We ran DFT-HSE06 on tetragonal Ru-Sn compound RuSn₂ in I4/mcm, #140 (r2SCAN structure) and found that its ballistic conductance per area (across the (001) plane) is 0.618 ×10¹⁵ S/m², its ballistic conductance per area (across the (100) plane) is 0.730 ×10¹⁵ S/m², its ballistic conductance per area (across the (110) plane) is 0.689 ×10¹⁵ S/m², its ballistic conductance per area (across the (101) plane) is 0.660 ×10¹⁵ S/m² and its ballistic conductance per area (across the (111) plane) is 0.661 ×10¹⁵ S/m².

When ZrRhP in Pnma (r2SCAN structure, axes b < a < c) is calculated with DFT-HSE06 (remark: its Fermi surface is small, so slight doping could change this greatly; this method found a gap on its coarse mesh, which may be false), the ballistic conductance per area (across the (111) plane) is 0.0306 ×10¹⁵ S/m².

When Heusler LuCu2In in Fm-3m is calculated with TASK (remark: not checked against measurements), the ballistic conductance per area (across the (001) plane) is 0.521 ×10¹⁵ S/m², the ballistic conductance per area (across the (110) plane) is 0.529 ×10¹⁵ S/m², the ballistic conductance per area (across the (111) plane) is 0.566 ×10¹⁵ S/m² and the ballistic conductance per area (mean over all planes) is 0.540 ×10¹⁵ S/m².

When orthorhombic Sr-Hg compound SrHg₂ in Imma, #74 (r2SCAN structure, axes a < b < c) is calculated with DFT-HSE06, the ballistic conductance per area (across the (001) plane) is 0.385 ×10¹⁵ S/m², the ballistic conductance per area (across the (100) plane) is 0.386 ×10¹⁵ S/m², the ballistic conductance per area (across the (010) plane) is 0.387 ×10¹⁵ S/m², the ballistic conductance per area (across the (110) plane) is 0.425 ×10¹⁵ S/m², the ballistic conductance per area (across the (101) plane) is 0.395 ×10¹⁵ S/m² and the ballistic conductance per area (across the (011) plane) is 0.428 ×10¹⁵ S/m².

We ran DFT-PBEsol on B33 nitinol (r2SCAN structure, axes a < c < b) and found that its ballistic conductance per area (across the (111) plane) is 0.400 ×10¹⁵ S/m².

We ran DFT-HSE06 on CrB-type CaSi in Cmcm (r2SCAN structure, axes c < a < b) and found that its ballistic conductance per area (across the (111) plane) is 0.256 ×10¹⁵ S/m².

When Fe3Al2Si4 in Cmcm (r2SCAN structure, axes a < c < b) is calculated with DFT-r2SCAN, the ballistic conductance per area (across the (111) plane) is 0.486 ×10¹⁵ S/m².

We ran DFT-r2SCAN on hexagonal lutetium telluride Lu₈Te in P6̄2m, #189 (r2SCAN structure) and found that its ballistic conductance per area (across the (0001) plane) is 0.527 ×10¹⁵ S/m², its ballistic conductance per area (across the (10-10) plane) is 0.208 ×10¹⁵ S/m², its ballistic conductance per area (across the (11-20) plane) is 0.208 ×10¹⁵ S/m² and its ballistic conductance per area (across the (10-11) plane) is 0.488 ×10¹⁵ S/m².

We ran DFT-HSE06 on tetragonal Ta-Be compound TaBe₁₂ in I4/mmm, #139 (r2SCAN structure) and found that its ballistic conductance per area (across the (001) plane) is 0.586 ×10¹⁵ S/m², its ballistic conductance per area (across the (100) plane) is 0.392 ×10¹⁵ S/m², its ballistic conductance per area (across the (110) plane) is 0.412 ×10¹⁵ S/m², its ballistic conductance per area (across the (101) plane) is 0.544 ×10¹⁵ S/m² and its ballistic conductance per area (across the (111) plane) is 0.519 ×10¹⁵ S/m².

When orthorhombic Ba-Rh-Pb compound BaRh₃Pb₆ in Cmcm, #63 (r2SCAN structure, axes c < a < b) is calculated with r²SCAN with spin–orbit coupling, the ballistic conductance per area (across the (111) plane) is 0.359 ×10¹⁵ S/m².

We ran DFT-PBEsol on CuS2 in Pnnm (remark: not checked against measurements) and found that its ballistic conductance per area (across the (111) plane) is 0.638 ×10¹⁵ S/m² and its ballistic conductance per area (mean over all planes) is 0.632 ×10¹⁵ S/m².

We ran DFT-PBEsol on Pt3Ga in P4/mbm (r2SCAN structure) and found that its ballistic conductance per area (across the (001) plane) is 0.394 ×10¹⁵ S/m², its ballistic conductance per area (across the (100) plane) is 0.512 ×10¹⁵ S/m², its ballistic conductance per area (across the (110) plane) is 0.506 ×10¹⁵ S/m², its ballistic conductance per area (across the (101) plane) is 0.497 ×10¹⁵ S/m² and its ballistic conductance per area (across the (111) plane) is 0.494 ×10¹⁵ S/m².

We ran DFT-r2SCAN on cubic barium ruthenium antimonide BaRu₄Sb₁₂ in Im3̄, #204 (r2SCAN structure) and found that its ballistic conductance per area (across the (001) plane) is 0.124 ×10¹⁵ S/m², its ballistic conductance per area (across the (110) plane) is 0.129 ×10¹⁵ S/m² and its ballistic conductance per area (across the (111) plane) is 0.133 ×10¹⁵ S/m².

We ran DFT-PBEsol on half-Heusler MgCuSb in F4̄3m, #216 (r2SCAN structure) and found that its ballistic conductance per area (across the (001) plane) is 0.184 ×10¹⁵ S/m², its ballistic conductance per area (across the (110) plane) is 0.190 ×10¹⁵ S/m² and its ballistic conductance per area (across the (111) plane) is 0.194 ×10¹⁵ S/m².

When orthorhombic zirconium ruthenium phosphide (r2SCAN structure, axes b < a < c) is calculated with DFT-HSE06, the ballistic conductance per area (across the (111) plane) is 0.404 ×10¹⁵ S/m².

We ran r²SCAN with spin–orbit coupling on tetragonal barium magnesium silicide BaMg₄Si₃ in P4/mmm, #123 (r2SCAN structure) and found that its ballistic conductance per area (across the (001) plane) is 0.0481 ×10¹⁵ S/m², its ballistic conductance per area (across the (100) plane) is 0.0669 ×10¹⁵ S/m², its ballistic conductance per area (across the (110) plane) is 0.0707 ×10¹⁵ S/m², its ballistic conductance per area (across the (101) plane) is 0.0671 ×10¹⁵ S/m² and its ballistic conductance per area (across the (111) plane) is 0.0691 ×10¹⁵ S/m².

We ran LAK on orthorhombic Ca-Pt-Cd compound CaPtCd in Pnma, #62 (r2SCAN structure, axes b < a < c) and found that its ballistic conductance per area (across the (001) plane) is 0.429 ×10¹⁵ S/m², its ballistic conductance per area (across the (100) plane) is 0.382 ×10¹⁵ S/m², its ballistic conductance per area (across the (010) plane) is 0.396 ×10¹⁵ S/m², its ballistic conductance per area (across the (110) plane) is 0.425 ×10¹⁵ S/m², its ballistic conductance per area (across the (101) plane) is 0.394 ×10¹⁵ S/m² and its ballistic conductance per area (across the (011) plane) is 0.425 ×10¹⁵ S/m².

When tetragonal barium aluminum germanide BaAl₂Ge₂ in I4/mmm, #139 (r2SCAN structure) is calculated with DFT-HSE06, the ballistic conductance per area (across the (001) plane) is 0.114 ×10¹⁵ S/m², the ballistic conductance per area (across the (100) plane) is 0.132 ×10¹⁵ S/m², the ballistic conductance per area (across the (110) plane) is 0.129 ×10¹⁵ S/m², the ballistic conductance per area (across the (101) plane) is 0.132 ×10¹⁵ S/m² and the ballistic conductance per area (across the (111) plane) is 0.130 ×10¹⁵ S/m².

We ran LAK on orthorhombic Ge1 Ni2 P1 in Pbcm, #57 (r2SCAN structure, axes c < b < a) and found that its ballistic conductance per area (across the (001) plane) is 0.808 ×10¹⁵ S/m², its ballistic conductance per area (across the (100) plane) is 0.635 ×10¹⁵ S/m², its ballistic conductance per area (across the (010) plane) is 0.771 ×10¹⁵ S/m², its ballistic conductance per area (across the (110) plane) is 0.725 ×10¹⁵ S/m², its ballistic conductance per area (across the (101) plane) is 0.722 ×10¹⁵ S/m² and its ballistic conductance per area (across the (011) plane) is 0.734 ×10¹⁵ S/m².

When orthorhombic Sr-Ag compound SrAg in Pnma, #62 (r2SCAN structure, axes b < c < a) is calculated with r²SCAN with spin–orbit coupling, the ballistic conductance per area (across the (001) plane) is 0.269 ×10¹⁵ S/m², the ballistic conductance per area (across the (100) plane) is 0.327 ×10¹⁵ S/m², the ballistic conductance per area (across the (010) plane) is 0.356 ×10¹⁵ S/m², the ballistic conductance per area (across the (110) plane) is 0.380 ×10¹⁵ S/m², the ballistic conductance per area (across the (101) plane) is 0.279 ×10¹⁵ S/m² and the ballistic conductance per area (across the (011) plane) is 0.337 ×10¹⁵ S/m².

When tetragonal tantalum germanide Ta₅Ge₃ in I4/mcm, #140 (r2SCAN structure) is calculated with DFT-r2SCAN, the ballistic conductance per area (across the (001) plane) is 0.296 ×10¹⁵ S/m², the ballistic conductance per area (across the (100) plane) is 0.253 ×10¹⁵ S/m², the ballistic conductance per area (across the (110) plane) is 0.261 ×10¹⁵ S/m², the ballistic conductance per area (across the (101) plane) is 0.296 ×10¹⁵ S/m² and the ballistic conductance per area (across the (111) plane) is 0.294 ×10¹⁵ S/m².

We ran DFT-HSE06 on tetragonal Ta-Co compound Ta₂Co in I4/mcm, #140 (r2SCAN structure) and found that its ballistic conductance per area (across the (001) plane) is 0.559 ×10¹⁵ S/m², its ballistic conductance per area (across the (100) plane) is 0.576 ×10¹⁵ S/m², its ballistic conductance per area (across the (110) plane) is 0.587 ×10¹⁵ S/m², its ballistic conductance per area (across the (101) plane) is 0.580 ×10¹⁵ S/m² and its ballistic conductance per area (across the (111) plane) is 0.596 ×10¹⁵ S/m².

We ran r²SCAN with spin–orbit coupling on hexagonal Sr-Hg-Pb compound SrHgPb in P6₃mc, #186 (r2SCAN structure) and found that its ballistic conductance per area (across the (0001) plane) is 0.0766 ×10¹⁵ S/m², its ballistic conductance per area (across the (10-10) plane) is 0.0945 ×10¹⁵ S/m², its ballistic conductance per area (across the (11-20) plane) is 0.0957 ×10¹⁵ S/m² and its ballistic conductance per area (across the (10-11) plane) is 0.0927 ×10¹⁵ S/m².

When tetragonal yttrium iridium boride YIr₄B₄ in P4₂/n, #86 (r2SCAN structure) is calculated with DFT-PBEsol, the ballistic conductance per area (across the (001) plane) is 0.371 ×10¹⁵ S/m², the ballistic conductance per area (across the (100) plane) is 0.189 ×10¹⁵ S/m², the ballistic conductance per area (across the (110) plane) is 0.193 ×10¹⁵ S/m², the ballistic conductance per area (across the (101) plane) is 0.345 ×10¹⁵ S/m² and the ballistic conductance per area (across the (111) plane) is 0.324 ×10¹⁵ S/m².